Computed values

Q: What does rev-vdW-DF2 give for the reaction SiHOC(CH3)(CHC(CH3)(O))* → acac* + SiH* on Mo(110) (acac: acetylacetonate) (remark: not checked against measurements)?
A: The ΔE of reaction with adsorbates at infinite separation is -0.79 eV.

Q: What does r²SCAN on r²SCAN+rVV10 geometries give for the reaction Si-N + H2 → Si-H + H-N of one molecule with one Si-N bond in a-SiCN:H (39 at.% H, Si₃₆N₂₂C₂₈H₅₄) (for scission of one 1.75 Å bond chosen for a low saddle-point energy, between the attacked Si (bonded to 2 N, 2 C) and the leaving N (bonded to 1 H, 2 Si, at 108° and 115° to the bond)) (remark: the same calculation in r2SCAN+rVV10 missed its lab check on reaction energies; the glass is a bond-switching model; the attacked bond doesn't fully break)?
A: The Δ_rE relative to the infinitely separated molecule and glass, negative if exoergic is 0.92 eV.